{"compound": "amorphous InGaZnO4 (cooled at 3 K/ps)", "system": "In atom (bonded to 5 O; to 6 O without the defect; 2.06 Å from the defect) at an O vacancy (charge 0; the missing O was bonded to 3 In; nearest metals In at 1.7 Å, In at 2.1 Å, In at 2.4 Å, Ga at 2.9 Å and Ga at 3.5 Å)", "method": "r²SCAN", "remark": "such values missed their lab check, which had only other elements; a learned potential made the glass", "¹¹⁵In quadrupolar coupling constant C_Q [MHz]": -110, "EFG asymmetry parameter η": 0.74}